First-principles data

Q: What does PBE0-D3(BJ)//ωB97X-D3(BJ) give for gaseous Mn(CF3)(CO)4⁺ (doublet, cation of: tetracarbonyl(trifluoromethyl)manganese) (remark: a ground state's spin is unsure)?
A: The electronic energy of the quartet relative to the doublet is 0.05 eV and the electronic energy of the sextet relative to the doublet is 0.23 eV.

Task: estimate the B2GP-PLYP-D3(BJ)//ωB97X-D3(BJ) result for gaseous MnCp(CO)(N2)⁻ (doublet, anion of: carbonyl(cyclopentadienyl)(dinitrogen)manganese) (remark: the quartet is spin-contaminated, so the true gap may differ much).
Answer: electronic energy of the quartet relative to the doublet 0.66 eV